Calculated properties

With HSE06, we obtain for iron(II) pyrophosphate (P21/c) a calculated band-gap energy of 4.12 eV. Calculations on Bi2MgTe4 (R-3m) with HSE06 yield a calculated band-gap energy of 1.18 eV. With HSE06, we obtain for alpha-cesium lead triiodide (Pm-3m) a calculated band-gap energy of 1.76 eV. Calculations on Li2BaZrS4 (I-42m) with HSE06 yield a calculated band-gap energy of 3.62 eV. Calculations on LiCdF4 (P-1) with HSE06 yield a calculated band-gap energy of 2.79 eV. With r2SCAN+rVV10, we obtain for Na2AgCuCl4 (Pmn21) a calculated band-gap energy of 1.54 eV. Calculations on CeSCl (P21/c) with HSE06 yield a calculated band-gap energy of 3.41 eV. Calculations on PtInF7 (P21/c) with r²SCAN yield a calculated band-gap energy of 2.23 eV. With HSE06, we obtain for K2LiGaF6 (Fm-3m) a calculated band-gap energy of 9.03 eV. Calculations on Ta2Pd3Se8 (Pbam) with HSE06 yield a calculated band-gap energy of 1.24 eV. Calculations on Na2PdH6 (Fm-3m) with HSE06 yield a calculated band-gap energy of 3.85 eV. With HSE06, we obtain for Rb2CeCl8 (C2/m) a calculated band-gap energy of 2.91 eV. With HSE06, we obtain for RbIn2PuBr6 (P1) a calculated band-gap energy of 2.85 eV. With r²SCAN, we obtain for Ca3La2Sb3O14 (C2/m) a calculated band-gap energy of 0.00 eV. With r2SCAN+rVV10, we obtain for K5CoPoO2 (P4/mmm) a calculated band-gap energy of 0.69 eV. With HSE06, we obtain for Cr4Se3S3 (R3) a calculated band-gap energy of 1.25 eV. With r2SCAN+U, we obtain for Na2TlMnO4 (P2/m) a calculated band-gap energy of 0.74 eV. With HSE06, we obtain for Na2CeThTe4 (P2/m) a calculated band-gap energy of 0.00 eV. Calculations on C30H20Cl2 (P-1) with HSE06 yield a calculated band-gap energy of 2.21 eV. With HSE06, we obtain for CuCd2Cl6 (C2/m) a calculated band-gap energy of 2.24 eV. With HSE06, we obtain for Cs3NaNp2S6 (C2/m) a calculated band-gap energy of 2.56 eV. With HSE06, we obtain for Rb3PbZn2F9 (P-3m1) a calculated band-gap energy of 5.51 eV. With HSE06, we obtain for PdPt7Bi2Sb2 (I4/mmm) a calculated band-gap energy of 0.00 eV. With r²SCAN, we obtain for NaAmW2O8 (I-4) a calculated band-gap energy of 0.81 eV.